DFT results

Task: estimate the DFT-HSE06 result for interstitial H near the interface of Al2O3 on GaN(0001) (0.6 Å into the amorphous Al2O3 from interface 1, the Ga face, (0001), of GaN against Al2O3, bonded to 1 O at charge +1, bonded to 1 Al at charge -1) (remark: one site in one model; this method missed its lab check).
Answer: isotropic H-1 hyperfine coupling of the atom with the most spin (charge state 0) 1098.1 MHz

Task: estimate the DFT-HSE06 result for interstitial H near the interface of nitrided SiO2 on 4H-SiC(11-20) (d = 3.8 Å from interface 2 into a-SiO₂, bonding: 1 N (q = +1), 1 Si (q = -1)) (remark: one site in one model; this method missed its lab check).
Answer: isotropic H-1 hyperfine coupling of the atom with the most spin (charge state 0) 1459.5 MHz

Task: estimate the DFT-HSE06 result for interstitial H at the interface between SiO₂ and Si₀.₇₅Ge₀.₂₅(110) strained to the Si lattice (d = 5.2 Å from interface 2 into a-SiO₂, bonding: 1 O (q = +1), 1 Si (q = -1)) (remark: one site in one model; this method missed its lab check).
Answer: isotropic H-1 hyperfine coupling of the atom with the most spin (charge state 0) 1460.5 MHz

Task: estimate the DFT-HSE06 result for H_i near the interfaces of HfO₂ with a SiO₂ interlayer on Si(001) (in amorphous SiO₂, 1.6 Å from interface 1 (SiO₂ on the top Si(001) surface), bonded to 1 Si for q = +1 and 1 Si for q = -1) (remark: one site in one model; this method missed its lab check).
Answer: isotropic H-1 hyperfine coupling of the atom with the most spin (charge state 0) 1452.8 MHz